[r2SCAN+rVV10] SrAlH₅ in P2₁2₁2₁: magnetization M = 0.00 μ_B/atom
[DFT (r2SCAN)] Na₃C₆S in Pmmn: magnetization M = 0.00 μ_B/atom
[r2SCAN+rVV10] SbTe₂ in P3̄m1: magnetization M = 0.00 μ_B/atom
[DFT (r2SCAN)] Zn3Ga4N6 in Pnnm: magnetization M = 0.00 μ_B/atom
[DFT (r2SCAN)] BiCd₂AlCl₄ in I4₁/amd: magnetization M = 0.00 μ_B/atom
[r2SCAN+rVV10] Na₃SnBi₂ in Imma: magnetization M = 0.00 μ_B/atom
[DFT (r2SCAN)] ordered Mg₀.₇₅Zn₀.₂₅O₂ in R3̄: magnetization M = 0.00 μ_B/atom
[r2SCAN+rVV10] Ba₃GeO₄ in Pmn2₁: magnetization M = 0.00 μ_B/atom
[DFT (r2SCAN)] RbAu₅ in P6/mmm: magnetization M = 0.00 μ_B/atom
[hybrid DFT (HSE06)] Cs₂ZnTe₂ in Ibam: magnetization M = 0.00 μ_B/atom
[DFT (r2SCAN)] MoRe4B3 in Cmcm: magnetization M = 0.00 μ_B/atom
[r2SCANh] NaY₂MgIrH₁₂ in R3m: magnetization M = 0.00 μ_B/atom